Calculated properties

Q: What does HSE06 give for the (10-10) Al₆FeGe₂ surface (P-62m, hexagonal) (11.7 Å slab)?
A: The density of states within about 0.2 eV of the Fermi energy is 0.180 states/eV per atom.

Task: estimate the HSE06 result for AgW (Cmme, orthorhombic).
Answer: density of states within about 0.2 eV of the Fermi energy 0.386 states/eV per atom and average vF 6.659 10⁵ m/s